Simulation summary

Formula; Symmetry; System; Theory; Remark; Result
elementary step SiH3Cl* → SiH3* + Cl* on the Si termination of TaSi2(10-12) at 7.9 nm⁻² Br precoverage; -; supercell area of 1.53 nm²; optB88-vdW//rev-vdW-DF2; "not checked against measurements; the surface itself rearranges; an adsorbed state may be short-lived; the layer rearranges into a lower form than its reference; the layer has a lower arrangement that the search missed; may include a further rebuilding of the surface"; reaction energy relative to isolated adsorbed species, without coadsorbate interactions 1.17 eV
surface reaction CH3CH2CH3_ads → CH3CH2CH2_ads + H_ads on single-crystal Ir(100); -; -; harmonic transition-state theory on optB88-vdW//rev-vdW-DF2; the same calculation in rev-vdW-DF2 missed its lab check on barriers; "log10 kf(200 °C) in s⁻¹ 8.3; log10 kf(300 °C) in s⁻¹ 8.9; log10 kf(400 °C) in s⁻¹ 9.4; log10(k_rev/s⁻¹) at 300 °C, per site at unit coverages 6.6; log10 of the reaction probability per gas-surface collision at 300 °C -1.9"
the reaction H2* → 2 H* on Ru(0001) precovered with 5.9 C2H5 per nm²; -; 1.02 nm² cell; RPBE//rev-vdW-DF2; no saddle, as the path falls straight to the products; height of the proposed path's energy maximum above the individually adsorbed products 1.12 eV
N_O point defect close to the interface of amorphous SiO2 on amorphous InGaZnO4; -; z = 1.3 Å into amorphous InGaZnO4, with z = 0 at interface 1; TASK; "one site in one model; shallow levels aren't counted; includes a wider rearrangement of the stack; a lower state of another sort isn't counted"; "thermodynamically stable charge state with EF at the valence band maximum of amorphous InGaZnO4 5 e; q(EF = E_CBM), a-InGaZnO4 -1 e"
gaseous BaO; -; name: barium monoxide; binary-encounter-Bethe (BEB) theory on Hartree-Fock orbitals with an ωB97M-V threshold; "not checked against measurements; too low, as an outer core shell is left out"; ⟨σ_ion v⟩ for Maxwellian electrons at kT_e = 2 eV 2.1e-15 m³/s
an O vacancy with added Cl near the interface of amorphous HfO2 on amorphous SiO2; -; 2.7 Å into the amorphous HfO2 from interface 1; hybrid DFT (HSE06); "one site in one model; shallow levels aren't counted"; "thermodynamically stable charge state with EF at the valence band maximum of amorphous HfO2 3 e; q(EF = E_CBM), a-HfO2 -3 e"
monoclinic ZrO2; P21/c; Ge on Zr's site next to Ge on Zr's site, in its lowest form at each charge; hybrid DFT (HSE06); "its two charges lie on unlike sites or axes; not checked against measurements"; "(+/0) level relative to the valence band maximum 0.79 eV; pressure dependence of the (+1/0) level above EV, d(ET − EV)/dP 0 meV/GPa; linear pressure coefficient of E_CBM − ε(+1/0) -4 meV/GPa"
product complex of the gas-phase ligand exchange Al(CH3CH(CH3)O)(CH3)2 + In(CH3)3 → Al(CH3)3 + In(CH3CH(CH3)O)(CH3)2; -; total electron spin 0; ωB97X-D3(BJ); -; "entropy relative to the separated reactants at 298 K and 1 bar -217.1 J/(mol K); sum of Hirshfeld atomic charges Σq over the fragment from reactant 1 -0.12 e"
4H-SiC; -; S_C–H_i complex, at a cubic (k) C lattice site, total spin moment 0 μB in the +3 charge state and 1 μB in the +2 charge state; DD-r2SCAN; "a lower electronic state was found; it has rearranged away from the named sites; one charge is never the lowest (negative U); the pair isn't bound at some charges; such values missed their lab check"; energy released on relaxing charge state +3 from the equilibrium geometry of charge state +2 to its own 2.70 eV
V_O–S complex near the a-ZrO2/a-Al2O3 interface; -; z = 0.1 Å into amorphous Al2O3, with z = 0 at interface 1; hybrid DFT (HSE06); "one site in one model; the defect moves or rebonds away from this site; this method missed its lab check"; isotropic part of the 33S hyperfine tensor at the atom with the largest spin, charge state +5 41.2 MHz
H-covered Ge(001)-2×1; -; neutral Te atom on Ge's site, 1.28 nm² supercell; RPBE//r2SCAN+rVV10; "r2SCAN+rVV10 missed its lab check; includes a rearrangement of the surface; other bonds change too"; energy of the atom in the outermost layer relative to the ninth layer -0.92 eV
reaction AlH3(N(CH3)3)* → AlH3* + N(CH3)3* on Al-terminated RuAl(100) precovered with 22.3 Ru per nm²; -; supercell area of 1.07 nm²; rev-vdW-DF2; "this method missed its lab check on clean surfaces' barriers; a bond is so stretched that an adsorbate may be little more than its pieces; the program warned about an electronic state; a pose with a barely broken bond is lower; an adsorbed state may be short-lived; it may split as it lands; the layer has a lower arrangement that the search missed; the layer is metastable"; activation barrier relative to the adsorbed reactant 1.71 eV
monoclinic HfO2; -; Ta_Hf–Y_Hf complex, charge -1, spin 1/2, about C1 symmetry, nucleus: Hf with 7 O at 2.01 to 2.28 Å, 3.4 Å from the atom with the most spin; r2SCAN on HSE06 geometries; "hardly checked against measurements for such a metal; the isotropic part lacks core polarization"; "A_iso(¹⁷⁷Hf) 2.51 MHz; ¹⁷⁷Hf anisotropic hyperfine parameter b (A∥ = a + 2b) 0.57 MHz"
amorphous In-Zn oxide (In:Zn = 1:3); -; "O atom (bonded to 2 In and 1 Zn; to 3 In without the defect; 2.20 Å from the defect) at an O vacancy holding one H (charge +1; as H on metal; the missing O was bonded to 1 In and 3 Zn; nearest metals In at 1.8 Å, Zn at 2.1 Å, Zn at 2.2 Å, Zn at 2.2 Å and In at 3.3 Å)"; LAK on r2SCAN geometries; "such values missed their lab check; a learned potential made the glass"; ¹⁷O C_Q 3.26 MHz
single W adatom on one pseudomorphic layer of Cu grown on Rh(111); -; -; DFT-PBEsol; "not checked against measurements; the adatom is metastable, as it's lower once it enters or rearranges the surface; it may sink or react before it hops; it's partly embedded in the top layer; the added element's arrangement is assumed"; "Ea for hopping along the fast-diffusion direction 1.824 eV; energy barrier for the exchange mechanism with a surface atom 0.065 eV"
Ta(CH3)NCl2_ad + H_ad → TaNCl2_ad + CH4_ad on TaN(10-11) (ε phase, N-terminated); -; -; r2SCAN+rVV10//rev-vdW-DF2; this method puts whole depositions too far uphill; reaction energy relative to isolated adsorbed species, without coadsorbate interactions 0.31 eV